Experiment gives AgSbTe2 (Fm-3m) a formation enthalpy of -44.5 kJ/mol (298 K, EMF). Within GAM, AgSbTe₂ (space group No. 12) is found to have a formation energy per atom of 0.02 eV/atom.

Within AM05, Bi₂Sr₃BaS (space group No. 107) is found to have a formation energy per atom of -1.32 eV/atom.

Mo3Ga2B2 (space group Immm) was studied in DFT (LDA) (remark: doubtful: it includes the strain energy of another functional's geometry), where its formation energy per atom equals 0.07 eV/atom.

Within DFT (LDA), TiZr₂HfS₈ (space group No. 21) (remark: doubtful: it includes the strain energy of another functional's geometry) is found to have a formation energy per atom of -1.49 eV/atom.

Within MACE-MPA-0 (machine-learned potential), PtNi₃Co₄W₄Ti₄ (space group No. 71) is found to have a formation energy per atom of -0.17 eV/atom.

Within DFT-PBEsol, Ba2SrIn2As4 (space group C2/m) is found to have a formation energy per atom of -0.85 eV/atom.

Within DFT-PBEsol, AgPdZr (space group No. 194) is found to have a formation energy per atom of -0.44 eV/atom.

RuTiSi (space group No. 189) was studied in DFT (LDA) (remark: doubtful: it includes the strain energy of another functional's geometry), where its formation energy per atom equals -0.85 eV/atom.